complex of one oxygen vacancy and 2 additional hydrogen atoms near the boundary between an amorphous Al2O3 film and bixbyite-phase In2O3(001), in bixbyite In2O3, 2.4 Å from interface 1 by HISS (remark: one site in one model; one charge is only metastable; the same calculation in HSE06 missed its lab check) → transition level above valence band of bixbyite In2O3 (+2/0) 4.01 eV